DFT results

HfSiO4 in I41/amd, Al on Hf's site, in the growth that favours it most; r²SCAN with HSE06 band edges; defect formation energy of the +1 charge state for E_F at the valence band edge: 3.15 eV; defect formation energy of the 0 charge state for E_F at the valence band edge: 3.53 eV; defect formation energy of the -1 charge state for E_F at the valence band edge: 4.91 eV